Computed values

Compound, Symmetry, Method, Remark, "E_mix (ref. LaRh2Zn3 and LaRh2In3, both P6/mmm) [meV atom⁻¹]"
orthorhombic In5ZnRh4La2, Cmmm, hybrid DFT (HSE06), doubtful: the cell and its end members may not have kept one structure, 0.862
La2Rh4Zn5In, Cmmm, hybrid DFT (HSE06), doubtful: the cell and its end members may not have kept one structure, 2.904